r2SCAN+SOC run on BiGaZr6 (space group Pm-3, No. 200), Ga-site Hg (Hg_Ga), 1 out of 4 (remark: doubtful: it includes the strain energy of another functional's geometry) finished: energy of substitution = 0.11 eV
DFT (r2SCAN) run on Y4CSeS2 (space group P2/m), I substituting for S (site 2 of 2), 1 in 8 finished: energy of substitution = 2.16 eV
r2SCAN+D3(BJ) run on PtS6Ta2 (space group C2/m, No. 12), S-site Se (Se_S) (site 2 of 3), 1 out of 18 finished: energy of substitution = 0.47 eV
SevenNet-l3i5+D3(BJ) (machine-learned potential) run on HfGeSi2O8 (space group Cmm2), S substituting for O (next to 1 Ge, 1 Hf and 1 Si), 1 in 16 finished: energy of substitution = 4.52 eV
hybrid DFT (HSE06) run on Sb2Se3 (antimony(III) selenide) (space group P2_1/m, No. 11), Se-site As (As_Se) (site 3 of 3), 1 out of 24 (remark: doubtful: it includes the strain energy of another functional's geometry) finished: energy of substitution = 1.01 eV
DFT (r2SCAN) run on Bi2Sb3TeY6 (space group P-1, No. 2), Sb-site In (In_Sb) (site 1 of 2), 1 out of 9 finished: energy of substitution = 2.18 eV
MACE-MPA-0 (machine-learned potential) run on Al2InN4Sc (space group P3m1, No. 156), N-site C (C_N) (site 1 of 8), 1 out of 32 finished: energy of substitution = 2.88 eV
DFT (LDA) run on Ga3AlPAs3 (space group Pmm2), Sn substituting for Ga (next to 3 As and 1 P), 1 in 12 (remark: doubtful: it includes the strain energy of another functional's geometry) finished: energy of substitution = 1.60 eV
BEEF-vdW run on Ba3Hf2O9Zr (space group P-3m1, No. 164), Hf-site Bi (Bi_Hf), 1 out of 6 (remark: doubtful: it includes the strain energy of another functional's geometry) finished: energy of substitution = 8.67 eV
r2SCAN+SOC run on NbAs (niobium arsenide) (space group I4_1md, No. 109), Nb-site Cd (Cd_Nb), 1 out of 18 (remark: doubtful) finished: energy of substitution = 3.41 eV
DFT-PBEsol run on STeZn2 (space group Cm, No. 8), Te-site Se (Se_Te) (site 2 of 3), 1 out of 9 finished: energy of substitution = -0.76 eV
r2SCAN+D3(BJ) run on F5KN2O2S (space group P2_1/m, No. 11), S-site P (P_S), 1 out of 4 finished: energy of substitution = -4.68 eV
hybrid DFT (HSE06) run on perovskite strontium hafnium sulfide, Sr-site Pb (Pb_Sr), 1 out of 8 (remark: doubtful: it includes the strain energy of another functional's geometry) finished: energy of substitution = 3.80 eV
hybrid DFT (HSE06) run on Ge2OSc4 (space group I4/mmm, No. 139), Ge-site Al (Al_Ge), 1 out of 10 (remark: doubtful: the cells may differ in a second way, such as a distortion that only some of them made, so their differences needn't come from the stated change) finished: energy of substitution = 1.26 eV
DFT-PBEsol run on Pd3In7 (space group Im-3m), Ga substituting for Pd, 1 in 12 (remark: doubtful) finished: energy of substitution = 1.75 eV
DFT-PBEsol run on InPt4Sr (space group F-43m, No. 216), In-site Tl (Tl_In), 1 out of 4 finished: energy of substitution = 0.34 eV
DFT-PBEsol run on Ga2Al3O8 (space group C2/m), N substituting for O (site 1 of 3), 1 in 16 finished: energy of substitution = 5.38 eV
PET-OMAD-S (machine-learned potential) run on PPtS (space group P2_13, No. 198), S-site Cl (Cl_S), 1 out of 16 finished: energy of substitution = 1.22 eV
DFT (r2SCAN) run on Zr6TiC7 (space group C2/m), Sc substituting for Zr (site 1 of 3), 1 in 18 finished: energy of substitution = 0.95 eV
DFT-PBEsol run on Ag2Al8Cu3 (space group Cmmm, No. 65), Ag-site Zn (Zn_Ag), 1 out of 4 finished: energy of substitution = 0.34 eV
PET-OMat-S (machine-learned potential) run on D022 Pd3Ta (space group I4/mmm, No. 139), Ta-site Pb (Pb_Ta), 1 out of 9 finished: energy of substitution = 0.94 eV
DFT-PBEsol run on Ta3W3Mo2 (space group Amm2), Nb substituting for Ta (next to 2 Mo, 2 Ta and 4 W), 1 in 12 finished: energy of substitution = 0.05 eV
vdW-DF3-opt2 run on CuHfSn (space group P4/nmm, No. 129), Hf-site Zr (Zr_Hf), 1 out of 8 (remark: doubtful: it includes the strain energy of another functional's geometry) finished: energy of substitution = -0.43 eV
SOGGA11 run on In2HfSe3 (space group P21/m), Zn substituting for In (6-fold site), 1 in 8 (remark: doubtful: it includes the strain energy of another functional's geometry) finished: energy of substitution = 0.68 eV
DFT (r2SCAN) run on cubic La2O3 (space group Ia-3), Na substituting for La (site 1 of 2), 1 in 16 (remark: doubtful: it includes the strain energy of another functional's geometry) finished: energy of substitution = 9.30 eV
hybrid DFT (HSE06) run on Sn2Ta5V (space group P-4m2, No. 115), vanadium-site Hf (Hf_V), 1 out of 4 finished: energy of substitution = -0.05 eV
PBEsol+D3(BJ) run on Ag2GeS3 (space group Cm, No. 8), Ag-site Mg (Mg_Ag), 1 out of 12 (remark: doubtful: it includes the strain energy of another functional's geometry) finished: energy of substitution = -2.10 eV
DFT (r2SCAN) run on Al3Ga7 (space group P-1, No. 2), Ga-site Li (Li_Ga) (site 4 of 4), 1 out of 28 (remark: doubtful: it includes the strain energy of another functional's geometry) finished: energy of substitution = -1.22 eV
PET-OMat-S (machine-learned potential) run on Ba2InSr (space group P4mm, No. 99), Ba-site Ca (Ca_Ba) (12-fold site), 1 out of 16 finished: energy of substitution = 0.09 eV
hybrid DFT (HSE06) run on Al2C3Th2 (space group Pnnm, No. 58), Th-site La (La_Th), 1 out of 8 (remark: doubtful: it includes the strain energy of another functional's geometry) finished: energy of substitution = 1.17 eV
DFT (r2SCAN) run on GaSiSr (space group P-6m2, No. 187), Ga-site In (In_Ga), 1 out of 8 (remark: doubtful) finished: energy of substitution = 0.55 eV
MS-PBEl run on L12 Pd3Sn, Pd-site Re (Re_Pd), 1 out of 24 (remark: doubtful: it includes the strain energy of another functional's geometry) finished: energy of substitution = 2.75 eV